With DFT-LDA, we obtain for LaAlTaNbO₈ [P2, #3] (remark: doubtful: it includes the strain energy of another functional's geometry) a ΔE_mix vs. P2 LaAlTa₂O₈ and P2 LaAlNb₂O₈ of -1.688 meV atom⁻¹.